ferroelectric LiNbO3 (R3c), Ni on Li's site by HSE06 => shortest Ni–O separation, defect charge +3 1.85 angstrom, nickel displacement from the lattice site in the +3 charge state 0.31 angstrom, shortest Ni–O separation, defect charge +2 1.88 angstrom, nickel displacement from the lattice site in the +2 charge state 0.26 angstrom, shortest Ni–O separation, defect charge +1 2.07 angstrom, nickel displacement from the lattice site in the +1 charge state 0.17 angstrom